Simulation summary

| crystal | symmetry | method | result |
|---|---|---|---|
| Ag3BiS6Sb2 | P-1 | HSE06 | calculated direct gap Eg^dir 1.97 eV; calculated band gap including spin-orbit coupling 1.55 eV; calculated smallest direct gap including spin–orbit coupling (SOC) 1.58 eV |
| AsCaMg2P | P3m1 | HSE06 | calculated direct gap Eg^dir 2.80 eV; calculated band gap including spin-orbit coupling 1.97 eV |
| Mn2O8Ti3 | C2/m | HSE06 | calculated direct gap Eg^dir 2.97 eV |
| tetrabasic lead sulfate (O8Pb5S) | - | HSE06 | calculated direct gap Eg^dir 3.51 eV; calculated band gap including spin-orbit coupling 3.32 eV; calculated smallest direct gap including spin–orbit coupling (SOC) 3.39 eV |
| cyclotriborazane (B3H12N3) | - | HSE06 | calculated direct gap Eg^dir 7.30 eV; calculated band gap including spin-orbit coupling 7.30 eV |
| C17H21BrO | P2_1 | HSE06 | calculated direct gap Eg^dir 4.86 eV; calculated band gap including spin-orbit coupling 4.55 eV |
| Na3Zn2SbO6 | C2/m | r²SCAN | calculated direct gap Eg^dir 2.95 eV; calculated band gap including spin-orbit coupling 2.85 eV |
| CuS3SrY | P2_1/m | r²SCAN | calculated direct gap Eg^dir 0.98 eV |
| BeN4Si2Zn | I-4 | HSE06 | calculated direct gap Eg^dir 4.96 eV; calculated band gap including spin-orbit coupling 4.79 eV |
| SeS2 | P1 | HSE06 | calculated direct gap Eg^dir 3.02 eV; calculated band gap including spin-orbit coupling 2.41 eV |
| Mg2S8Ti3Y | R-3m | HSE06 | calculated direct gap Eg^dir 1.90 eV |
| Am2FeO7Sb | Imma | HSE06 | calculated direct gap Eg^dir 2.20 eV |
| GaPaMoO6 | P42nm | HSE06 | calculated direct gap Eg^dir 1.70 eV; calculated band gap including spin-orbit coupling 1.68 eV; calculated smallest direct gap including spin–orbit coupling (SOC) 1.68 eV |
| Cs3NpO4(OH)2·3H2O | C2/c | HSE06 | calculated direct gap Eg^dir 3.83 eV; calculated band gap including spin-orbit coupling 3.40 eV; calculated smallest direct gap including spin–orbit coupling (SOC) 3.40 eV |
| CoCr3(PO4)6 | P1 | HSE06 | calculated direct gap Eg^dir 0.33 eV |
| Cl16Mn3Pb5 | Cm | r2SCAN+U+rVV10 | calculated direct gap Eg^dir 3.52 eV; calculated band gap including spin-orbit coupling 3.06 eV |